DFT results

Q: What does DFT-r2SCAN give for In3GaAl2As2Sb4 (C2)?
A: The formation energy is 0.03 eV/atom.

Task: estimate the SevenNet-0+D3(BJ) (machine-learned potential) result for a sheet of HfSnS2Se2 (P2/m) (1 layer).
Answer: formation energy -0.90 eV/atom

Task: estimate the PET-OMAD-S (machine-learned potential) result for a 2D sheet of NbSSe (R3m) (1 layer) (remark: doubtful: it includes the strain energy of another functional's geometry).
Answer: formation energy -0.99 eV/atom

Task: estimate the BLYP result for Cd2HgS2Se (P3m1) (remark: doubtful: it includes the strain energy of another functional's geometry).
Answer: formation energy -0.58 eV/atom

Task: estimate the DFT-r2SCAN result for MgO (magnesia) (Fm-3m).
Answer: formation energy -3.04 eV/atom
Measurements on it find a formation enthalpy of -143.84 kcal/mol (periclase).

Task: estimate the DFT-PBE result for FeNi3B4 (Amm2) (remark: doubtful: it includes the strain energy of another functional's geometry).
Answer: formation energy -0.30 eV/atom

Q: What does DFT-PBEsol give for tetragonal NaNbO3 (P4/mbm)?
A: The formation energy is -2.57 eV/atom.
Experimentally, NaNbO3 (rhombic, Pbcm) has a formation enthalpy of -1325 kJ/mol (298 K).

Task: estimate the DFT (LDA) result for NbMo3Te8 (Pm) (remark: doubtful: it includes the strain energy of another functional's geometry).
Answer: formation energy -0.33 eV/atom